Computed values

monoclinic ordered Ba₀.₅Sr₀.₅SnSe₂ (space group P2/m); HSE06 (remark: doubtful); hole conductivity effective mass (directional harmonic mean): 0.334 mₑ
trigonal BiZrLaO₆ (space group P312); r2SCAN (remark: doubtful); hole conductivity effective mass (directional harmonic mean): 3.184 mₑ